Simulation summary

Task: estimate the PBE result for a neutral native silicon interstitial in SiGe (space group Cm) (supercell of 36 atoms, under silicon-rich conditions) (remark: doubtful).
Answer: defect formation energy 3.35 eV

Q: What does PBE+D3(BJ) give for a 2D sheet of InSbTe3 (space group R3m) (1 monolayer)?
A: The theoretical band gap is 0.28 eV.

Q: What does PBE give for a (11-20)-oriented PbCdSSe surface (space group P3m1) (8.1 Å thick film)?
A: The surface energy is 0.22 J/m2.

Task: estimate the r2SCAN+D3(BJ) result for SnSSe (space group P21/m).
Answer: lattice constant a 6.117 Å, lattice constant b 3.744 Å and lattice constant c 6.475 Å

Task: estimate the PBE result for the (001) surface of titanium monoboride (TiB) (space group Pnma) (9.1 Å thick film).
Answer: work function 3.68 eV

Task: estimate the PBEsol result for a slab model of the (110) surface of AlCu (ca. 14 Å thick, outermost aluminum exchanged for gallium) (remark: doubtful).
Answer: density of states within about 0.2 eV of the Fermi level 0.319 states/eV per atom

Task: estimate the PBE result for the (100) surface of ZrGeSb (space group P4/nmm) (5.7 Å film) (remark: doubtful: it includes the strain energy of another functional's geometry).
Answer: surface energy 1.39 J/m2

Q: What does PBEsol give for a (001)-oriented rock-salt nickel hydride surface (5.6 Å thick film)?
A: The theoretical band gap is 0.00 eV.